Compound; Space group; System; expt.; Theory; Valence band maximum below the vacuum level [eV]
In3Ga2As5; I-4m2; (100) surface, 4.3 Å film; -; LDA; 5.15
zinc-blende indium(III) phosphide (110); -; 10.4 Å film; ionisation energy 5.69 eV (zincblende, (110) face, 300 K, photoemission); PW91; 5.20
Sb2Se2Te; -; two-dimensional crystal; -; WC; 5.64
HgCdSSe (11-20); R3m; 4.2 Å film; -; PBE+D3; 5.72
As2O3 (diarsenic trioxide); Fdd2; two-dimensional crystal, 3 layers; -; PBE+D3(BJ); 6.05
HfSnO3; R-3; two-dimensional crystal, 2 layers; -; LDA; 5.08
SnPbI6; R3; two-dimensional crystal, 1 layer; -; rev-vdW-DF2; 6.35
ordered Si0.5Ge0.5 (100); Pmma; 5.9 Å film, hydrogen-capped; -; GGA-PBE; 4.76
ordered PbSe0.25S0.75; -; two-dimensional crystal; -; LDA; 4.71
Li2CoTiO4; C2/m; (010) surface, 5.9 Å film; -; GGA-PBE; 4.66
Ta2O5; Cmmm; (110) surface, 7.3 Å film; -; RPBE; 6.46
SnSi2; Imm2; (010) surface, 12.3 Å film, hydrogen-capped; -; r²SCAN; 4.60